Compound; Space group; System; Functional; Remark; Result
ditantalum nitride; #162; substitutional yttrium impurity at the tantalum site; optB86b-vdW on r²SCAN geometries; not checked against measurements; solution energy of Y relative to bulk Y and bulk Ta 0.40 eV
gaseous Ru(CO)3(N2); -; name: tricarbonyl(dinitrogen)ruthenium; binary-encounter-Bethe (BEB) theory on G0W0 levels//ωB97X-D3(BJ); not checked against measurements; "total ionization cross section at an incident electron energy of 50 eV 16.7 Å²; total ionization cross section at an incident electron energy of 70 eV 18.2 Å²; total ionization cross section at an incident electron energy of 100 eV 18.3 Å²; total ionization cross section at an incident electron energy of 200 eV 15.4 Å²; total ionization cross section at an incident electron energy of 500 eV 9.51 Å²; total ionization cross section at an incident electron energy of 1000 eV 5.89 Å²"
near-interface W_Ga in an a-Al₂O₃/a-InGa₃Zn₂O₈ stack; -; 0.6 Å into the amorphous InGa3Zn2O8 from interface 1, at a site bonded to 4 O, Fermi level at the VBM of amorphous InGa3Zn2O8, against bcc W and α-Ga; DFT-r2SCAN; "one site in one model; includes a wider rearrangement of the stack; a lower state of another sort isn't counted; not converged with the cell's size; not checked against measurements"; ΔE_f, charge state +3 -5.97 eV
magnesium oxide; #225; knocked-on magnesium atom, 74 eV PKA bonded to 6 O, 184-atom supercell, 0 K, recoil along [-1 -0.88 -0.23], 42° from the direction to a bonded neighbor, impact parameter 0.6 Å relative to the Mg atom 2.9 Å ahead, single trajectory; HSE06 on r²SCAN geometries; not checked against measurements; excess potential energy ΔE_pot over the pristine lattice at the trajectory's highest-energy snapshot 47.26 eV
low-density amorphous form of SiO₂; -; reaction Si-O + H2 → Si-H + H-O of one molecule with one Si-O bond, single typical site: bond length 1.62 Å, Si under attack with 4 O neighbors, departing O with 2 Si neighbors and a bond angle of 129°; rev-vdW-DF2 on r²SCAN+rVV10 geometries; "barely checked against measurements; the glass is a bond-switching model; probably about 0.2 eV too low, to judge by coupled cluster on molecules"; "E_TS (vs. free gas + empty glass) 2.51 eV; E_act with respect to the molecule's most favorable state next to the bond 2.60 eV"
dissociation of adsorbed (CH₃)₂NNH₂ into adsorbed N(CH₃)₂ and adsorbed NH₂ on Ru(0001) bearing 1.9 1,3-cyclohexadiene molecules per nm²; -; 1.59 nm² cell, chd: 1,3-cyclohexadiene; optB88-vdW//rev-vdW-DF2; the same calculation in rev-vdW-DF2 missed its lab check on clean surfaces' barriers; activation energy (E_a) relative to the adsorbed reactant state 0.21 eV
rhenium; #194; Sc impurity; DFT-r2SCAN; this method missed its lab check on differences between solutes; activation energy for vacancy-mediated diffusion at equilibrium, referenced to the most stable site 4.36 eV
amorphous In-Zn oxide (In:Zn = 1:1); -; "O atom (bonded to 2 In and 2 Zn; to 1 In and 2 Zn without the defect; 2.86 Å from the defect) at interstitial H (charge -1; as H on metal; nearest metals In at 1.8 Å, In at 1.9 Å, Zn at 2.9 Å, Zn at 3.0 Å and Zn at 3.2 Å)"; LAK on r²SCAN geometries; "such values missed their lab check; a learned potential made the glass; usually not the lowest form at this charge"; ¹⁷O quadrupole coupling constant (C_Q) -1.20 MHz
Ir(C2H4)2Cp adsorbed on Ir(211) precovered with 7.7 O per nm²; -; slab cell with a surface area of 1.82 nm²; rev-vdW-DF2; this method missed its lab check on clean surfaces; formation energy (against Ir(C2H4)2Cp(g)) -1.96 eV
Hf₂Si₂O₅N₂ glass; -; reaction Hf-O + HCl → Hf-Cl + H-O of one molecule with one Hf-O bond, one 2.04 Å bond picked for low TS energy and forming Hf–O–Hf angles of 100° and 143°, with 2 N and 3 O on the attacked Hf and 3 Hf on the leaving O; r²SCAN on r²SCAN+rVV10 geometries; "the same calculation in r2SCAN+rVV10 missed its lab check on reaction energies; a learned potential made the glass; the search is unsure in glasses with a metal; the molecule splits at another bond first; the attacked bond doesn't fully break"; net reaction energy E_rxn (reference: molecule in vacuum and empty glass matrix, negative values favorable) -0.78 eV
H_i defect in amorphous In-Si-Zn oxide, cation ratio In:Si:Zn = 3:1:2; -; 145-atom model no. 4; HSE06 (relaxed in HSE06) + transition-state theory with r²SCAN prefactors; "a learned potential made the glass; the activation energy is too high, to judge by measurements on In-Ga-Zn oxides"; "E_a from an Arrhenius fit of the defect diffusivity over 100–400 °C, charge state +1 1.13 eV; log10 of the frequency factor D_0 for diffusion in cm²/s, charge +1, 100–400 °C -1.4"
CH₃OH* → CH₂OH* + H* on Rh(111) precovered with 11.9 O/nm²; -; slab cell with a surface area of 1.01 nm²; optB88-vdW//rev-vdW-DF2; "the same calculation in rev-vdW-DF2 missed its lab check on clean surfaces' barriers; the barrier may be too high, as the path starts above the reactants' lowest state"; "activation energy (E_a) relative to the adsorbed reactant state 1.18 eV; change in apparent activation energy relative to the clean surface, both measured from the gas phase 0.19 eV"
regular Si-Si bond with an added S atom near the SiO₂/Si(001) interface; -; in the amorphous SiO₂, 0.2 Å away from interface 2; DFT-r2SCAN; "one site in one model; shallow levels aren't counted; includes a wider rearrangement of the stack"; stable charge state throughout the Si band gap 0.00 e
an O vacancy with 2 N in place of 2 O beside it near the interface of amorphous HfO2 on amorphous InGa3Zn2O8; -; 0.7 Å into the amorphous InGa3Zn2O8 from interface 1; DFT-HSE06; "one site in one model; involves a charge at which two N have bonded as N2 or its anion; the defect moves or rebonds away from this site"; M_tot (spin) for charge state +6 0.00 μB
cubic La2O3; Ia-3; interstitial Ta; DD-RSH-CAM; -; "d_min(Ta–O), q = +5 1.98 Å; d_min(Ta–O), q = +4 1.98 Å; d_min(Ta–O), q = +3 2.13 Å; d_min(Ta–O), q = +2 2.24 Å; d_min(Ta–O), q = +1 2.25 Å; d_min(Ta–O), q = 0 2.32 Å"
alpha-Al2O3; R-3c; C on O's site, net spin 0 μB at charge +4 and 1 μB at charge +3; DFT-r2SCAN; "it has rearranged away from the named sites; the same atoms are lower as another defect; an unsure charge correction; this method missed its lab check"; "trap level E_t − E_v (4+/3+) 0.60 eV; trap depth E_c − E_t (4+/3+) 6.55 eV"
lone Al ad-atom directly on InAs(110), with no layer in between; -; -; transition-state theory on rev-vdW-DF2 with r²SCAN+rVV10's prefactor; "the same calculation in r2SCAN+rVV10 missed its lab check on barriers; the adatom is metastable, as it's lower once it enters or rearranges the surface"; "k_hop,2 per path, second-easiest direction (T = 25 °C) 17 s⁻¹; k_hop,2 per path, second-easiest direction (T = 100 °C) 3500 s⁻¹; k_hop,2 per path, second-easiest direction (T = 250 °C) 1.6e+06 s⁻¹; k_hop,2 per path, second-easiest direction (T = 400 °C) 4.5e+07 s⁻¹"
H-passivated Si(110) surface with one H per top-layer Si; -; ordered monolayer of the alkene C10H20 (Si-H* + R-CH=CH2 → Si-CH2CH2R*, R = octyl), coverage 3.19 molecules nm⁻², 2 per surface cell; r²SCAN+rVV10 on rev-vdW-DF2 geometries; "this kind of calculation missed its lab check; such changes were mostly too negative"; work function shift ΔΦ on coating (vacuum-level step, excluding band bending) -0.54 eV
adsorbate-free Ta(110); -; reaction Hf(NMe2)4 → Hf(NMe2)3* + NMe2* (dissociative adsorption), in-plane supercell area 1.23 nm²; r²SCAN+rVV10; this method missed its lab check on barriers; "surface reaction barrier from the adsorbed reactant, E_act 0.42 eV; transition state energy with respect to the isolated reactants -3.10 eV; reverse reaction barrier 0.06 eV"
Si₀.₅Ge₀.₅(100)-2×1 capped with one Cl per dimer atom; -; "etch step (*Si)GeCl3 + Cl(g) → *Si• + GeCl4(g) (Cl• breaking the last Ge-Si back bond, from the Ge side; once the site has reacted with 2 Cl2), site with one Ge atom initially bonded to three Cl (2.17, 2.18, 2.19 Å) and one Si (2.53 Å), 1.22 nm² surface cell"; rev-vdW-DF2//r²SCAN+rVV10; "r2SCAN+rVV10 missed its lab check on barriers; a lower path may exist; includes the strain of a crowded layer; one random arrangement of the alloy; semilocal DFT tends to lower or remove radicals' barriers"; "forward activation barrier starting from the adsorbed reactant 0.29 eV; reverse activation energy from the adsorbed products 3.71 eV; overall barrier height with desorption, max(E_j − E_i) for state j after state i 0.32 eV"
Te-site-doped CdTe (F-43m) with 4.5×10²⁰ As atoms per cm³ (3.12% of that sublattice); -; regular array of uncharged dopant atoms, r2SCAN+rVV10-optimized cell of the undoped host, spin-orbit effects omitted; HSE06 on r²SCAN geometries; this method missed its lab check; "Moss–Burstein shift from rigid-band doping of the pure host to the same hole concentration 0.262 eV; m_opt (pristine host, rigid-band model, equal hole density) 0.593 m0; unscreened plasma frequency ħω_p (rigid-band model of the undoped host, same hole density) 1.02 eV"
wurtzite aluminum nitride; -; substitutional lithium impurity at the aluminum site, charge +1, spin 3/2, about C3v symmetry, nucleus: N with 3 Al at 1.87 Å and 1 Li at 2.01 Å, 3.28 Å from the atom with the most spin; r²SCAN on HSE06 geometries; in a test radical the isotropic part was over 25% off the all-electron value; "a_iso(¹⁴N) 7.09 MHz; axial part b of the ¹⁴N hyperfine interaction (A∥ = a_iso + 2b) 3.75 MHz"
HF₂⁻-mediated Si–O bond scission in the SiO₂ model cluster Si(OSiH₃)F₂-OSiH₃ in water; -; no further explicit waters, etchant at 1 mol/L, associative path; LC-ωPBE-D3(BJ)/SMD//B3LYP-D4; "this method missed its lab check; with so few waters the barrier may be far off"; "maximum Gibbs energy rise from the reactants or any minimum to a later transition state at 25 °C 66.8 kJ mol⁻¹; lg(k/s⁻¹) per bond from Eyring theory at 25 °C and c(etchant) = 1 mol/L 1.1"
clean InP(110); -; "reaction H2O(g) → OH* + H* (dissociative adsorption; OH goes to the In atom and H to the P atom) at two bonded surface atoms (bare In and bare P), 1.47 nm² cell"; transition-state theory on HSE06-D3(BJ)//r²SCAN+rVV10; r2SCAN+rVV10 missed its lab check on barriers; "log_10 r for barrier crossing from the gas phase (r in s⁻¹ per unoccupied site, p = 1 Torr, T = 400 °C) -2.5; log_10 r for barrier crossing from the gas phase (r in s⁻¹ per unoccupied site, p = 1 Torr, T = 550 °C) -1.6; log_10 r for barrier crossing from the gas phase (r in s⁻¹ per unoccupied site, p = 1 Torr, T = 700 °C) -0.9; log10 of the rate constant (s⁻¹) for reaction from the adsorbed state at 400 °C 1.4; log10 of the rate constant (s⁻¹) for reaction from the adsorbed state at 550 °C 3.4; log10 of the rate constant (s⁻¹) for reaction from the adsorbed state at 700 °C 4.9"
electron-attachment-induced NiPr₂ loss from gas-phase ZrCl₃(NiPr₂) giving ZrCl₃⁻; -; -; r²SCAN-D4//ωB97X-D3(BJ); "not checked against measurements; a ground state's spin is unsure"; thermodynamic threshold energy at 0 K 2.48 eV
transition state of the gas-phase abstraction Cu(P(CH3)3)(acac) + OH → Cu(P(CH2)(CH3)2)(acac) + H2O; -; "doublet path; acac: acetylacetonate"; ωB97X-D3(BJ); -; "interatomic distance R(C-H) of the cleaving bond 2.02 Å; MBO of the breaking C–H bond 0.20; incipient O–H bond distance 1.00 Å; Mayer bond order (MBO) of the O–H bond being formed 0.86"
C-type scandium oxide; -; substitutional iron impurity at the scandium site, site 8a, first shell 6 × O at 2.12 Å on average, in the dopant's best-case growth limit, with Fe at -2.59 eV and Sc at -8.01 eV versus their elemental reference phases; r²SCAN with HSE06 band edges; "not converged with the cell's size; not checked against measurements"; defect formation energy at the valence band maximum (q = -2) 9.64 eV
zinc-blende gallium phosphide; #216; phosphorus antisite on the gallium site, M_tot = 1 μ_B at q = +1, M_tot = 0 μ_B at q = 0; DFT-HSE06; such values missed their lab check; ΔE_rel at q = 0, initial geometry q = +1 0.37 eV
amorphous Ga-Zn-O with Ga:Zn = 2:1; -; Zn atom (bonded to 4 O at 1.97 to 2.02 Å), pristine, quenched model 6; r²SCAN with semicore states; "such values missed their lab check; a learned potential made the glass; the sign means little, as η is near 1"; zinc-67 quadrupolar coupling C_Q -6.3 MHz
near-interface Nb_Hf in an a-HfO₂/a-SiO₂ stack; -; distance to interface 2 = 0.2 Å, in a-HfO₂, O coordination number 7; DFT-HSE06; one site in one model; "M_tot (spin) for charge state -3 2 μB; d(Nb–O), shortest bond of the Nb atom, q = -3 2.124 Å; IAO charge on the niobium atom (q = -3) 1.13 e; Hirshfeld spin moment of the Nb atom carrying the most spin, charge state -3 1.55 μB"
clean (001)-oriented C54 TiSi₂ surface; -; O atom (bonded to 2 Si and Ti of the surface) of reacted SO2 (split into 2 × O (on Si and Ti) and S (on Si and Ti)), 0.64 nm⁻² coverage; RPBE ΔSCF on r²SCAN+rVV10 geometries; "not checked against measurements; the thin slab distorts; the surface is metastable, as it has a lower form; other products may be lower"; BE(O 1s) + Φ(adsorbate-free surface) − BE(O 1s, O bonded to S in SO₂ gas) -4.82 eV
shorted Hf₀.₅Zr₀.₅O₂-based FeCAP (Pca21 phase, (111) orientation) with Ir(111) electrodes; -; 6 cation planes thick, ordered alloy, fcc Ir strained to fit the film, abrupt single-domain model, polarization counted from cubic fluorite, with 1/2 O removed for each outermost cation at its top interface, polarized toward the top interface; r²SCAN+rVV10; not checked against measurements; normalized out-of-plane polarization P/P_bulk in the middle of the film 98 %